Calculations on the (132) face of Fe3V2O8(AsO4) in #63 with r2SCAN+U yield an IP of 8.0 eV. With DFT-PBEsol, we obtain for KSc8B12 in #51 a theoretical density of 2.94 g/cm3, an energy relative to the most stable decomposition products of 64 meV atom⁻¹ and a density of states at the Fermi level of 0.49 per eV per atom. Calculations on Li2LaInSe4 in #121 with DFT (r2SCAN) yield an average volume per atom of 24 A^3/atom. Calculations on Ta14AuS2 in #148 with DFT (r2SCAN) yield an average volume per atom of 17 A^3/atom. With hybrid DFT (HSE06), we obtain for portlandite Ca(OH)2 a theoretical Eg (direct) of 6.03 eV. Experimentally, LiF (rock salt, Fm-3m) has a formation enthalpy of -146 kcal/mol, or -3.17 eV/atom. With DFT (r2SCAN), we obtain for zinc-blende LiF a formation energy of -3.1 eV per atom. Calculations on KYGeO4 in #62 with hybrid DFT (HSE06) yield a theoretical Eg (direct) of 5.72 eV. Calculations on Bi3NbMoO8Cl4 in #11 with r2SCAN+rVV10 yield a modulus of rigidity of 32 GPa and a Young modulus of 79 GPa. With DFT (r2SCAN), we obtain for Ti5Ta3Al2B8C2 in #194 a modulus of rigidity of 194 GPa and a Young modulus of 451 GPa. With DFT (r2SCAN), we obtain for Zr2VAl3 in P4/mmm a modulus of rigidity of 54 GPa and a Young modulus of 139 GPa. Calculations on brannerite-type MgV2O6 with hybrid DFT (HSE06) yield a theoretical Eg (direct) of 4.07 eV. Calculations on Y3Ge4 in Cmcm with r2SCAN+rVV10 yield a theoretical density of 6.03 g/cm3, an energy relative to the most stable decomposition products of -1 meV atom⁻¹, a cohesive energy (E_coh) of 5.08 eV per atom and a density of states at the Fermi level of 0.28 per eV per atom.